Simulation summary

| Compound | Symmetry | Method | Reflectance (450 nm) [%] | Reflectance (550 nm) [%] | Reflectance (633 nm) [%] | Reflectance (650 nm) [%] |
|---|---|---|---|---|---|---|
| Ta2Mn3Al intermetallic | P63/mmc | r²SCAN | 53 | 55 | 59 | 59 |
| MgPt3Ga2 intermetallic | P6/mmm | r²SCAN | 58 | 60 | 61 | 62 |
| Ac2IrBr | R-3m | r²SCAN+rVV10 | 30 | 30 | 27 | 28 |
| ScRuRhGa intermetallic | Pmmm | r²SCAN | 46 | 47 | 45 | 44 |
| LaMg4Cu2 | P42/mnm | r²SCAN | 64 | 75 | 71 | 70 |
| Hf3Zr2Ni2 intermetallic | C2/m | r²SCAN | 53 | 53 | 58 | 59 |
| Pd5ZnIn4 intermetallic | P4/mmm | r²SCAN | 40 | 41 | 66 | 72 |
| NiSi3P2 | P1 | r²SCAN | 49 | 48 | 47 | 47 |
| Sc4Ir5In intermetallic | P4/mmm | r²SCAN | 37 | 50 | 58 | 59 |
| Pd8PtSb2 (palladium platinum antimonide) | Immm | r²SCAN | 56 | 61 | 62 | 62 |
| TiV5Mo4 intermetallic | P4/mmm | r²SCAN | 54 | 59 | 58 | 59 |
| Mn2CrSi (manganese chromium silicide) | Fm-3m | r²SCAN | 46 | 45 | 52 | 52 |
| CeNiB4 | I4/mmm | r²SCAN | 46 | 47 | 52 | 53 |
| Cu3AuAl2 intermetallic | C2/m | r²SCAN | 60 | 63 | 67 | 67 |
| Ba4Pt2Bi5 | P2/m | r²SCAN+rVV10 | 43 | 45 | 47 | 47 |
| Y3Ag2In9 intermetallic | Immm | r²SCAN | 63 | 60 | 62 | 63 |
| LiAg2ZnCl6 (lithium silver zinc chloride) | P1 | r²SCAN | 6 | 10 | 13 | 13 |
| Ba2Pd3PtSb4 | P-4m2 | r²SCAN | 33 | 38 | 50 | 51 |
| CaIn2Ge | P4/mmm | r²SCAN | 73 | 76 | 78 | 78 |
| ScAuZn11 intermetallic | C2/m | r²SCAN | 64 | 58 | 62 | 63 |
| Ba3Pd3Ga8 | Immm | r²SCAN | 52 | 57 | 57 | 56 |
| ScPt intermetallic | Pnma | r²SCAN | 47 | 50 | 46 | 46 |
| Pu2Ti2O5Se2 | I4/mmm | r²SCAN | 23 | 20 | 21 | 21 |
| InSn2Bi intermetallic | R3m | r²SCAN+rVV10 | 75 | 77 | 77 | 77 |
| AgIn4SnSe8 | R3m | r²SCAN+rVV10 | 32 | 29 | 26 | 26 |
| La2Au4AlSi3 | P-4m2 | r²SCAN | 52 | 51 | 48 | 48 |
| LiSmCu2P2 (lithium samarium copper phosphide) | P-3m1 | r²SCAN | 42 | 41 | 43 | 43 |
| Zr5PtSb3 (zirconium platinum antimonide) | P63/mcm | r²SCAN | 42 | 50 | 54 | 55 |
| Ca4HgSn2 intermetallic | R-3m | r²SCAN | 58 | 56 | 58 | 58 |
| D022 NbAl3 | I4/mmm | r²SCAN | 56 | 52 | 54 | 55 |
| Sc3AgN (scandium silver nitride) | P4/mbm | r²SCAN | 38 | 43 | 42 | 43 |
| Co2CuGe (cobalt copper germanide) | I4/mmm | r²SCAN | 48 | 52 | 55 | 56 |